{"compound": "wurtzite Al0.75Sc0.25N with Y on 4.17% of the cation sites", "system": "stress-free, one quasi-random Al34Sc12Y2N48 cell, lowest unconstrained path found for polarization reversal in 48 formula units", "method": "HSE06 on r2SCAN+rVV10 geometries", "remark": "not checked against measurements", "transition-state energy for polarization switching, relative to the initial polar state [meV per formula unit]": 67.2}
{"compound": "ZrSiO4", "space_group": "I41/amd", "system": "vacancy of O next to a vacancy of Zr, charge -2, atom: Zr with 7 O at 1.98 to 2.44 Å, 2.3 Å from the defect", "method": "HSE06 ΔSCF on r2SCAN geometries", "remark": "such values missed their lab check, which had only other elements", "Zr 3d binding energy shift with respect to the pristine bulk [eV]": -0.37}
{"compound": "isolated system of one neutral titanium atom and one neutral tungsten atom", "system": "lowest electronic state found, positive if the W end is positive", "method": "scalar-relativistic r2SCAN", "dipole moment at a separation of 0.7 Å [D]": -1.65, "dipole moment at a separation of 0.8 Å [D]": -0.45, "dipole moment at a separation of 0.9 Å [D]": 0.19, "dipole moment at a separation of 1 Å [D]": 0.36, "dipole moment at a separation of 1.1 Å [D]": 0.20, "dipole moment at a separation of 1.2 Å [D]": -0.10}
{"compound": "amorphous gallium-zinc oxide (1:1 Ga:Zn)", "system": "O vacancy holding one H (charge 0; as H on metal; the missing O was bonded to 2 Ga and 2 Zn; nearest metals Zn at 1.9 Å, Ga at 2.1 Å, Ga at 2.1 Å, Zn at 2.3 Å and Zn at 3.2 Å)", "method": "LAK on r2SCAN geometries", "remark": "not checked against measurements; a learned potential made the glass; this form is never the stable one in HSE06", "standard deviation of the complete electron paramagnetic resonance line shape from hyperfine coupling to indium, gallium and hydrogen nuclei [mT]": 15.6, "standard deviation of the full EPR spectrum due to In, Ga and H hyperfine splittings excluding the largest-contributing nucleus [mT]": 2.2, "spin-density participation ratio normalised to a cell of about 160 atoms": 0.042}
{"compound": "e + SiH2ClI → Cl + SiH2I+ + 2e (dissociative ionization, gas phase)", "method": "r2SCAN-D4//ωB97X-D3(BJ)", "remark": "not checked against measurements", "thermochemical threshold at 0 K [eV]": 12.26}
{"compound": "gas-phase reaction TiCl3(OSiMe3) → TiCl3 + OSiMe3", "method": "a collision-limit estimate on r2SCAN-D4//PBE0-D3(BJ)", "remark": "not checked against measurements", "upper limit of log10 k∞ (k∞ in s⁻¹) at 200 °C": -34.1, "upper limit of log10 k∞ (k∞ in s⁻¹) at 300 °C": -24.9, "upper limit of log10 k∞ (k∞ in s⁻¹) at 400 °C": -18.4}
{"compound": "the aqueous equilibrium [SbCl5(H2O)] + Cl⁻ ⇌ [SbCl6]⁻ + H2O", "method": "r2SCAN-D4/SMD//B3LYP-D4 with no outer waters", "remark": "the same calculation in ωB97M-V/SMD missed its lab check; the method's mean absolute error on like measurements is 8.8 log units", "lg K for complex formation at 25 °C": 15.1}
{"compound": "superlattice of alternating rutile TiO2 and SiO2 layers in the (001) orientation", "system": "3 and 1 cation planes in turn, stress-free, space group Amm2, the ideal rutile cell's axes a ≤ b", "method": "LDA", "remark": "the same calculation in r2SCAN+rVV10 missed its lab check; the cell is polar, so this may be a frozen ferroelectric's response; undoped rutile TiO2 comes out much too soft", "soft phonon frequency for polarization along a [cm-1]": 186, "wavenumber of the soft transverse optical phonon polarised along b [cm-1]": 186, "soft-mode wavenumber along c [cm-1]": 149, "ratio of the soft-mode dielectric strength to the ionic permittivity along a": 0.30, "fraction of the b-axis ionic permittivity due to the soft mode": 0.30, "fractional soft-mode contribution to ε_ion along c": 0.60}